DFT results

| Crystal | Functional | Interatomic distance from tin to the nitrogen atom of the leaving ligand in the reactant [Å] | Summed Wiberg-Mayer bond order to the departing ligand | Relaxed force constant of the bond that breaks [N/m] | QTAIM charge of the leaving ligand in the reactant [e] | Electronic dissociation energy to frozen fragments [kJ/mol] |
|---|---|---|---|---|---|---|
| gas-phase reaction SnCl3(NHtBu) → SnCl3 + NHtBu | PBE0-D3(BJ) | 1.991 | 0.87 | 280 | -0.41 | 282 |
| gas-phase reaction Sn(iPr)(NMe2)3 → Sn(iPr)(NMe2)2 + NMe2 | PBE0-D3(BJ) | 2.033 | 0.77 | 247 | -0.56 | 258 |